First-principles data

1. rock salt carborundum [Fm-3m, no. 225]: GGA-PBE (remark: doubtful: it includes the strain energy of another functional's geometry) energy relative to the R3m structure 770.3 meV/atom
2. zinc blende ZnS [F-43m, no. 216]: LDA energy relative to the R3m structure -1.08 meV/atom